Task: estimate the optB88-vdW result for TaMoC2 (P-6).
Answer: average DOS within approximately ±0.4 eV of the Fermi level 0.325 states/eV per atom

Q: What does optB86b-vdW give for Hf3S3Se2Te (P3m1) (remark: doubtful)?
A: The average DOS within approximately ±0.4 eV of the Fermi level is 0.181 states/eV per atom.

Q: What does MS-B86bl give for Hf1 La1 Pt2 Sc1 (#22)?
A: The average DOS within approximately ±0.4 eV of the Fermi level is 0.844 states/eV per atom.

Q: What does SOGGA give for sodium at the strontium position in Ca2 N1 Sr1 Zn1 (#47) (substitution level 1/6)?
A: The average DOS within approximately ±0.4 eV of the Fermi level is 0.687 states/eV per atom.

Task: estimate the LAK result for indium at the germanium position (next to 6 Cu and 3 Sc) in Cu1 Ge1 Sc1 (#189) (with 16.7% indium).
Answer: average DOS within approximately ±0.4 eV of the Fermi level 0.296 states/eV per atom

Q: What does LDA give for TiPtAl5 (P4/mmm)?
A: The average DOS within approximately ±0.4 eV of the Fermi level is 0.513 states/eV per atom.

Task: estimate the r²SCAN+SOC result for thallium at the indium position (site 1 of 5) in Ca3 In12 Sn1 (#123) (substitution level 1/24).
Answer: average DOS within approximately ±0.4 eV of the Fermi level 0.454 states/eV per atom

Task: estimate the r2SCAN result for neutral platinum on the palladium site in Al1 Pd1 Pt1 (#62) (24-atom simulation cell).
Answer: average DOS within approximately ±0.4 eV of the Fermi level 0.323 states/eV per atom

Task: estimate the mBEEF result for Cd2 Cu3 Ga1 (#194) (remark: doubtful).
Answer: average DOS within approximately ±0.4 eV of the Fermi level 0.184 states/eV per atom

Task: estimate the r2SCAN result for molybdenum at the iron position (next to 4 Fe and 8 Ni) in Fe5 Ni2 Pd1 Pt2 (#99) (with 10% molybdenum).
Answer: average DOS within approximately ±0.4 eV of the Fermi level 0.742 states/eV per atom, spin polarisation near the Fermi level -34.48 %, total magnetic moment per cell 31.34 μ_B and max. atomic spin moment ms 3.197 μ_B

Q: What does MS-B86bl give for Pt2 Se8 Sn1 Ti1 (#2)?
A: The average DOS within approximately ±0.4 eV of the Fermi level is 0.233 states/eV per atom.

Task: estimate the r2SCAN result for a neutral nitrogen vacancy (site 3 of 4) in C2 Hf5 N4 V1 (#156) (48-atom simulation cell) (remark: doubtful: the cells may differ in a second way, such as a distortion that only some of them made, so their differences needn't come from the stated change).
Answer: average DOS within approximately ±0.4 eV of the Fermi level 0.291 states/eV per atom

Q: What does HSE06 give for molybdenum at the hafnium position in AlB2-type HfB2 (#191) (substitution level 1/8)?
A: The average DOS within approximately ±0.4 eV of the Fermi level is 0.130 states/eV per atom.

Q: What does r2SCAN give for mercury at the aluminum position in Al1 Mo2 W1 (#225) (with 12.5% mercury)?
A: The average DOS within approximately ±0.4 eV of the Fermi level is 0.788 states/eV per atom.

Q: What does r²SCAN+rVV10 give for calcium at the lanthanum position in La1 Ni1 P2 V1 (#119) (substitution level 1/5)?
A: The average DOS within approximately ±0.4 eV of the Fermi level is 0.426 states/eV per atom, the spin polarisation near the Fermi level is 34.83 %, the total magnetic moment per cell is 8.891 μ_B and the max. atomic spin moment ms is 1.466 μ_B.

Task: estimate the r2SCAN result for a neutral Ti vacancy (site 1 of 2) in Ti6GaSi (P-6m2) (24-atom cell).
Answer: average DOS within approximately ±0.4 eV of the Fermi level 0.983 states/eV per atom